Task: estimate the r²SCAN result for InLuSe$_{2}$ (space group Cm).
Answer: lowest optical phonon at the zone centre (negative if imaginary) 37.76 cm⁻¹